Calculated properties

Zn2SiS4 (Pmn2_1, orthorhombic) | r2SCAN+rVV10 | density ρ: 3.36 g/cc | energy of cohesion: 3.80 eV/atom
KNa2Cu3Te3 (P-6m2) | r2SCAN+rVV10 | mean atomic volume: 24.8 Å3/atom
VPt2 (Cmcm, orthorhombic) | PBEsol | net magnetic moment μ: 0.00 μB per atom
LuHf2TaO8 (P2, monoclinic) | DD-r2SCANH with spin-orbit coupling | E_g^dir − E_g (DD-r2SCANH): 0.00 eV
RbK4NaO3 (P4/nmm) | r2SCAN | theoretical band gap: 2.33 eV
Mg2NbN3 (C2/m, monoclinic) | HSE06 with spin-orbit coupling | minimum direct gap minus fundamental gap from HSE06 with spin-orbit coupling: 0.41 eV | HSE06 band gap reduction due to spin-orbit coupling: 0.02 eV
TmCuP2Se6 (P31c, trigonal) | PBE | mean atomic volume: 28.6 Å3/atom
ThMn2Si2 (I4/mmm, tetragonal) | HSE06 | theoretical band gap: 0.00 eV